DFT results

crystal	space group	case	functional	remark	calculated smallest direct gap [eV]
K₂CuAuCl₆	#139	+1.5% (001) biaxial strain	AM05	doubtful: the result may owe much to the strain of another method's geometry	0.727